DFT results

rev-vdW-DF2 run on single niobium solute atom on a substitutional site 4.3 Å below the (111) surface of rhodium (remark: this method missed its lab check on pure metals) finished: substitution energy (Nb taken from solid Nb, Rh returned to solid Rh) = -1.86 eV
rev-vdW-DF2 run on H in place of one Si atom 1.5 Å below the Si-terminated IrSi(011) surface, axes b < a < c, H sits at the side of the vacancy, whose formation is included (remark: this method missed its lab check on pure metals) finished: substitution energy (H taken from gaseous ½ H2, Si returned to solid Si) = 2.62 eV
r2SCAN+rVV10 on rescaled rev-vdW-DF2 geometries run on substitutional Hf at the Co site 1.9 Å below the Co/Si-terminated CoSi2(110) surface, hafnium relaxes away from the ideal site (remark: the same calculation in rev-vdW-DF2 missed its lab check on pure metals; a host atom moved far off its site; metastable, as the impurity lies lower away from the site) finished: substitution energy (Hf taken from solid Hf, Co returned to ferromagnetic solid Co) = 1.02 eV, segregation energy (from the like site 3.8 Å deep, negative if this site is favored) = -1.22 eV
rev-vdW-DF2 run on single iridium solute atom on a substitutional site 3.1 Å below the (100) surface of tungsten (remark: this method missed its lab check on pure metals) finished: substitution energy (Ir taken from solid Ir, W returned to solid W) = 0.90 eV, segregation energy (from the like site 4.6 Å deep, negative if this site is favored) = 0.43 eV
r2SCAN+rVV10 on rescaled rev-vdW-DF2 geometries run on Ag in place of one Si atom 2.1 Å below the Sc-terminated ScSi(010) surface, axes c < a < b (remark: the same calculation in rev-vdW-DF2 missed its lab check on pure metals) finished: substitution energy (Ag taken from solid Ag, Si returned to solid Si) = 1.64 eV, segregation energy (from the like site 5.4 Å deep, negative if this site is favored) = -0.20 eV
r2SCAN+rVV10 on rescaled rev-vdW-DF2 geometries run on Ir substituting for one Al atom at a depth of 1.1 Å in Al-terminated Al3Ti(110) (remark: the same calculation in rev-vdW-DF2 missed its lab check on pure metals) finished: substitution energy (Ir taken from solid Ir, Al returned to solid Al) = -0.59 eV, segregation energy (from the like site 4.0 Å deep, negative if this site is favored) = -0.84 eV
DFT-r2SCAN run on Na substituting for W in amorphous Ru46W28N26, avg. over sites (remark: not checked against measurements; a learned potential made the glass; only 2 sites gave a value) finished: substitution energy (against bulk Na and bulk W) = 1.51 eV
rev-vdW-DF2 run on substitutional Pd at the Mo site 4.1 Å below the Si-terminated Mo3Si(110) surface (remark: this method missed its lab check on pure metals) finished: substitution energy (Pd taken from solid Pd, Mo returned to solid Mo) = 1.25 eV
RPBE on rescaled rev-vdW-DF2 geometries run on substitutional Sc at the Co site 0.1 Å below the Co/Si-terminated CoSi(100) surface, scandium relaxes away from the ideal site (remark: the same calculation in rev-vdW-DF2 missed its lab check on pure metals; the clean slab may be magnetic) finished: substitution energy (Sc taken from solid Sc, Co returned to ferromagnetic solid Co) = -0.25 eV
rev-vdW-DF2 run on single niobium solute atom on a substitutional site 3.0 Å below the (10-10) surface of ruthenium (remark: this method missed its lab check on pure metals) finished: substitution energy (Nb taken from solid Nb, Ru returned to solid Ru) = -0.84 eV, segregation energy (from the like site 4.6 Å deep, negative if this site is favored) = -0.24 eV
BEEF-vdW on rescaled rev-vdW-DF2 geometries run on Sn_Ti defect 1.1 Å beneath the Si/Ti-terminated (0001) surface of Ti5Si3 (remark: the same calculation in rev-vdW-DF2 missed its lab check on pure metals; metastable, as a structure with a displaced host atom lies over 1 eV lower) finished: substitution energy (Sn taken from solid α-Sn, Ti returned to solid Ti) = 2.27 eV, segregation energy (from the like site 3.8 Å deep, negative if this site is favored) = -0.60 eV
DFT-r2SCAN run on P substituting for W in amorphous W64B20N16, avg. over sites (remark: not checked against measurements; a learned potential made the glass) finished: substitution energy (against bulk P and bulk W) = 0.68 eV
r2SCAN+rVV10 on rescaled rev-vdW-DF2 geometries run on Pd_Si in C54-TiSi2(131) (Si/Ti termination, site depth 2.8 Å), lattice parameters a < b < c (remark: the same calculation in rev-vdW-DF2 missed its lab check on pure metals) finished: substitution energy (Pd taken from solid Pd, Si returned to solid Si) = 0.78 eV, segregation energy (from the like site 4.6 Å deep, negative if this site is favored) = -0.48 eV
DFT-r2SCAN run on Nb substituting for Ta in amorphous Cu50Ta50, avg. over sites (remark: not checked against measurements; a learned potential made the glass; only 2 sites gave a value) finished: substitution energy (against bulk Nb and bulk Ta) = -0.03 eV
BEEF-vdW on rescaled rev-vdW-DF2 geometries run on one substitutional magnesium atom on the molybdenum sublattice 4.6 Å beneath the Mo/Si-terminated (110) facet of tetragonal-phase MoSi2 (remark: the same calculation in rev-vdW-DF2 missed its lab check on pure metals) finished: substitution energy (Mg taken from solid Mg, Mo returned to solid Mo) = 3.27 eV
BEEF-vdW on rescaled rev-vdW-DF2 geometries run on ferromagnetic Ni(100) with one Ni atom at a depth of 3.4 Å replaced by Ga (remark: the same calculation in rev-vdW-DF2 missed its lab check on pure metals) finished: substitution energy (Ga taken from gaseous GaH3 minus 3/2 H2, Ni returned to ferromagnetic solid Ni) = -2.32 eV, segregation energy (from the like site 5.2 Å deep, negative if this site is favored) = 0.03 eV
rev-vdW-DF2 run on Cu in place of one Si atom 5.0 Å below the Si/Ti-terminated TiSi(210) surface, axes b < c < a (remark: this method missed its lab check on pure metals) finished: substitution energy (Cu taken from solid Cu, Si returned to solid Si) = 1.34 eV
DFT-r2SCAN run on Ti substituting for Ni in amorphous Ni60Nb40, avg. over sites (remark: not checked against measurements; a learned potential made the glass; only 2 sites gave a value) finished: substitution energy (against bulk Ti and bulk Ni) = 0.49 eV
DFT-r2SCAN run on Y substituting for Zr in amorphous Zr41Si11N48, avg. over sites (remark: not checked against measurements; a learned potential made the glass) finished: substitution energy (against bulk Y and bulk Zr) = 0.21 eV
rev-vdW-DF2 run on Ga in place of one Ti atom 2.2 Å below the Ti(0001) surface (remark: this method missed its lab check on pure metals; magnetic, but relaxed without spin) finished: substitution energy (Ga taken from gaseous GaH3 minus 3/2 H2, Ti returned to solid Ti) = -2.48 eV, segregation energy (from the like site 4.5 Å deep, negative if this site is favored) = 0.24 eV
rev-vdW-DF2 run on Mg substituted for one Ta atom 0.6 Å beneath the N-terminated (10-11) surface of ε-TaN (remark: this method missed its lab check on pure metals) finished: substitution energy (Mg taken from solid Mg, Ta returned to solid Ta) = -0.16 eV, segregation energy (from the like site 3.7 Å deep, negative if this site is favored) = -1.45 eV
DFT-r2SCAN run on Na substituting for Ti in amorphous Ti47N33O20, avg. over sites (remark: not checked against measurements; a learned potential made the glass) finished: substitution energy (against bulk Na and bulk Ti) = 2.43 eV
rev-vdW-DF2 run on single niobium solute atom on a substitutional site 2.3 Å below the (111) surface of palladium (remark: this method missed its lab check on pure metals) finished: substitution energy (Nb taken from solid Nb, Pd returned to solid Pd) = -3.16 eV, segregation energy (from the like site 4.5 Å deep, negative if this site is favored) = -0.28 eV
RPBE on rescaled rev-vdW-DF2 geometries run on single hydrogen solute atom on a substitutional site 1.8 Å below the (100) surface of iridium, vacancy formation included, H at the side of the vacancy (remark: the same calculation in rev-vdW-DF2 missed its lab check on pure metals; the real surface reconstructs, unlike this one; metastable, as the impurity lies lower away from the site) finished: substitution energy (H taken from gaseous ½ H2, Ir returned to solid Ir) = 1.76 eV, segregation energy (from the like site 3.8 Å deep, negative if this site is favored) = -0.21 eV
r2SCAN+rVV10 on rescaled rev-vdW-DF2 geometries run on Ir_Al in IrAl(110) (Al/Ir termination, site depth 2.2 Å) (remark: the same calculation in rev-vdW-DF2 missed its lab check on pure metals) finished: substitution energy (Ir taken from solid Ir, Al returned to solid Al) = 3.83 eV, segregation energy (from the like site 4.4 Å deep, negative if this site is favored) = -0.58 eV
DFT-r2SCAN run on W substituting for Ti in amorphous Ru50Ti50, avg. over sites (remark: not checked against measurements; a learned potential made the glass; only 1 site gave a value) finished: substitution energy (against bulk W and bulk Ti) = 1.17 eV